According to r2SCAN, a (310)-oriented TaZn3 surface [Pm-3m, No. 221] has a surface energy of 2.2 J m-2.
At the r2SCAN level, the (11-20) surface of SrP [P-62m] shows a surface energy of 0.7 J m-2.
At the r2SCAN level, a (112)-oriented Sr2ZnReO6 surface [I4/m, No. 87] shows a surface energy of 0.9 J m-2.
According to r2SCAN, a (0001)-oriented ZrTa2B6 surface [P6/mmm, No. 191] has a surface energy of 3.0 J m-2.
According to r2SCAN, a (110)-oriented Mn2Fe surface [I4/mmm, No. 139] has a surface energy of 1.8 J m-2.
At the r2SCAN level, the (11-21) surface of Ni2Ga [P63/mmc] (no spin) shows a surface energy of 2.0 J m-2.
At the r2SCAN level, a (010)-oriented Mn2ZnN surface [Cmcm, No. 63] shows a surface energy of 1.3 J m-2.
According to r2SCAN, a (110)-oriented Ba2CaTeO6 surface [Fm-3m, No. 225] has a surface energy of 1.2 J m-2.
According to r2SCAN, a (101)-oriented ZrMoN2 surface [Pnma, No. 62] has a surface energy of 2.0 J m-2.
According to r2SCAN, a (10-14)-oriented surface of Sr2O(CN2) [R-3m, No. 166] has a surface energy of 0.5 J m-2.
At the r2SCAN level, a (100)-oriented Zr2ZnAs surface [P21/m, No. 11] shows a surface energy of 1.3 J m-2.
At the r2SCAN level, a (001)-oriented K2NiF4-type Sr2CoO4 surface shows a surface energy of 0.6 J m-2.